DFT results

r²SCAN+rVV10 predicts that stannite Cu2ZnSiTe4 [I-42m] has an rms vibrational amplitude of copper along a single axis at T = 0 K of 0.051 Å, an rms vibrational amplitude of zinc along a single axis at T = 0 K of 0.050 Å, an rms vibrational amplitude of silicon along a single axis at T = 0 K of 0.050 Å and an rms vibrational amplitude of tellurium along a single axis at T = 0 K of 0.039 Å.
r²SCAN+rVV10 predicts that Li<sub>2</sub>BeSiTe<sub>4</sub> [I-4, No. 82] has an rms vibrational amplitude of lithium along a single axis at T = 0 K of 0.096 Å, an rms vibrational amplitude of beryllium along a single axis at T = 0 K of 0.073 Å, an rms vibrational amplitude of silicon along a single axis at T = 0 K of 0.051 Å and an rms vibrational amplitude of tellurium along a single axis at T = 0 K of 0.043 Å.
r²SCAN+U predicts that heterosite ferric phosphate has an rms vibrational amplitude of iron along a single axis at T = 0 K of 0.040 Å, an rms vibrational amplitude of phosphorus along a single axis at T = 0 K of 0.040 Å and an rms vibrational amplitude of oxygen along a single axis at T = 0 K of 0.056 Å.
DFT-r2SCAN predicts that copper cobalt aluminum selenide (CuCo<sub>4</sub>AlSe<sub>8</sub>) [F-43m, No. 216] has an rms vibrational amplitude of copper along a single axis at T = 0 K of 0.047 Å, an rms vibrational amplitude of cobalt along a single axis at T = 0 K of 0.037 Å, an rms vibrational amplitude of aluminum along a single axis at T = 0 K of 0.049 Å and an rms vibrational amplitude of selenium along a single axis at T = 0 K of 0.037 Å.
DFT-r2SCAN predicts that sodium strontium vanadium oxide (Na<sub>2</sub>SrV<sub>4</sub>O<sub>12</sub>) [P4/nbm, No. 125] has an rms vibrational amplitude of sodium along a single axis at T = 0 K of 0.073 Å, an rms vibrational amplitude of strontium along a single axis at T = 0 K of 0.041 Å, an rms vibrational amplitude of vanadium along a single axis at T = 0 K of 0.042 Å and an rms vibrational amplitude of oxygen along a single axis at T = 0 K of 0.065 Å.
DFT-r2SCAN predicts that AlMnS₇Y₃ [P6₃] has an rms vibrational amplitude of yttrium along a single axis at T = 0 K of 0.042 Å, an rms vibrational amplitude of manganese along a single axis at T = 0 K of 0.049 Å, an rms vibrational amplitude of aluminum along a single axis at T = 0 K of 0.051 Å and an rms vibrational amplitude of sulfur along a single axis at T = 0 K of 0.051 Å.
r²SCAN+rVV10 gives Sr3P4 [Fdd2] an rms vibrational amplitude of strontium along a single axis at T = 0 K of 0.043 Å and an rms vibrational amplitude of phosphorus along a single axis at T = 0 K of 0.053 Å.
DFT-r2SCAN gives manganese tin sulfide (Mn<sub>2</sub>SnS<sub>4</sub>) [Cmmm, No. 65] an rms vibrational amplitude of manganese along a single axis at T = 0 K of 0.052 Å, an rms vibrational amplitude of tin along a single axis at T = 0 K of 0.037 Å and an rms vibrational amplitude of sulfur along a single axis at T = 0 K of 0.051 Å.
r²SCAN+rVV10 predicts that barium zinc tin sulfide (Ba<sub>2</sub>ZnSnS<sub>5</sub>) [Cmc2<sub>1</sub>, No. 36] has an rms vibrational amplitude of barium along a single axis at T = 0 K of 0.041 Å, an rms vibrational amplitude of zinc along a single axis at T = 0 K of 0.050 Å, an rms vibrational amplitude of tin along a single axis at T = 0 K of 0.039 Å and an rms vibrational amplitude of sulfur along a single axis at T = 0 K of 0.054 Å.
DFT-r2SCAN gives holmium stannate [Fd-3m, No. 227] an rms vibrational amplitude of holmium along a single axis at T = 0 K of 0.032 Å, an rms vibrational amplitude of tin along a single axis at T = 0 K of 0.028 Å and an rms vibrational amplitude of oxygen along a single axis at T = 0 K of 0.054 Å.
DFT-r2SCAN predicts that RbNa<sub>2</sub>BO<sub>3</sub> [Pmmn, No. 59] has an rms vibrational amplitude of rubidium along a single axis at T = 0 K of 0.050 Å, an rms vibrational amplitude of sodium along a single axis at T = 0 K of 0.062 Å, an rms vibrational amplitude of boron along a single axis at T = 0 K of 0.055 Å and an rms vibrational amplitude of oxygen along a single axis at T = 0 K of 0.065 Å.
DFT-r2SCAN predicts that barium nickel silicide (BaNi<sub>2</sub>Si<sub>2</sub>) [Cmcm, No. 63] has an rms vibrational amplitude of barium along a single axis at T = 0 K of 0.042 Å, an rms vibrational amplitude of nickel along a single axis at T = 0 K of 0.043 Å and an rms vibrational amplitude of silicon along a single axis at T = 0 K of 0.050 Å.
r²SCAN+rVV10 predicts that rubidium manganese phosphide (RbMnP) [P4/nmm, No. 129] has an rms vibrational amplitude of rubidium along a single axis at T = 0 K of 0.050 Å, an rms vibrational amplitude of manganese along a single axis at T = 0 K of 0.046 Å and an rms vibrational amplitude of phosphorus along a single axis at T = 0 K of 0.052 Å.
DFT-r2SCAN predicts that cobalt antimony sulfide [P2<sub>1</sub>3, No. 198] has an rms vibrational amplitude of cobalt along a single axis at T = 0 K of 0.037 Å, an rms vibrational amplitude of antimony along a single axis at T = 0 K of 0.032 Å and an rms vibrational amplitude of sulfur along a single axis at T = 0 K of 0.045 Å.
DFT-r2SCAN gives lithium praseodymium oxide (LiPrO<sub>2</sub>) [P2<sub>1</sub>/c, No. 14] an rms vibrational amplitude of lithium along a single axis at T = 0 K of 0.085 Å, an rms vibrational amplitude of praseodymium along a single axis at T = 0 K of 0.031 Å and an rms vibrational amplitude of oxygen along a single axis at T = 0 K of 0.057 Å.
DFT-r2SCAN gives zinc beryllium sulfide (Zn<sub>3</sub>BeS<sub>4</sub>) [R3m, No. 160] an rms vibrational amplitude of zinc along a single axis at T = 0 K of 0.046 Å, an rms vibrational amplitude of beryllium along a single axis at T = 0 K of 0.072 Å and an rms vibrational amplitude of sulfur along a single axis at T = 0 K of 0.048 Å.